Calculated properties

otherwise bare AlSb(110), reaction C2H5* → H* + C2H4(g) (β-hydride elimination; the group's β H atom goes to a surface Sb atom that is bonded to its site) at two bonded surface atoms (Al-C2H5 and bare Sb), 1.61 nm² supercell by r²SCAN+rVV10 (remark: not checked against measurements) → reaction energy (to the separated products) 2.09 eV, reaction energy (to the adsorbed products, before desorption) 1.35 eV, desorption energy of the gaseous product 0.74 eV
the reaction SiH2I2* → SiH2I* + I* on Si-terminated tetragonal WSi2(112) precovered with 4.0 N(CH3)2 per nm², 1.24 nm² cell by r²SCAN+rVV10//rev-vdW-DF2 (remark: not checked against measurements) → reaction energy (each species adsorbed separately) -1.06 eV
Nb2O5 glass, reaction Nb-O + HCl → Nb-Cl + H-O of one molecule with one Nb-O bond, for cleavage of one 1.79 Å bond selected for a low transition-state energy, where the attacked Nb has 6 O neighbors and the departing O has 2 Nb neighbors, with an Nb–O–Nb angle of 144° by r²SCAN on r²SCAN+rVV10 geometries (remark: the same calculation in r2SCAN+rVV10 missed its lab check on reaction energies; a learned potential made the glass; other bonds change too; the search is unsure in glasses with a metal; the molecule falls apart with no barrier; the attacked bond doesn't fully break) → reaction energy (from the free gas and the empty glass, negative if favourable) -0.40 eV
otherwise clean Si0.5Ge0.5(001)-(2×1) coherently strained to Si (−2.0% strain), reaction CH2* → CH* + H* (decomposition of an adsorbed fragment; the group's H moves to a surface Si atom that is two bonds from its site) bridging the two atoms of one dimer (Si and Si), 2.36 nm² supercell by rev-vdW-DF2//r²SCAN+rVV10 (remark: not checked against measurements; one random arrangement of the alloy) → reaction energy 0.42 eV, reaction energy (to the product, at the best site found) 0.41 eV